Simulation summary

Cs2Ni2Mo3O12 (P213), temperature: 300
functional: r²SCAN+U
remark: without scattering by spins
lattice thermal conductivity in its best direction at 300 K by the Boltzmann equation in r2SCAN+U: 0.93 W/(m K)
mean lattice thermal conductivity with one isotope of each element at 300 K by the Boltzmann equation in r2SCAN+U: 0.94 W/(m K)
lattice thermal conductivity along a at 300 K by the Boltzmann equation in r2SCAN+U: 0.93 W/(m K)
lattice thermal conductivity along b at 300 K by the Boltzmann equation in r2SCAN+U: 0.93 W/(m K)
lattice thermal conductivity along c at 300 K by the Boltzmann equation in r2SCAN+U: 0.93 W/(m K)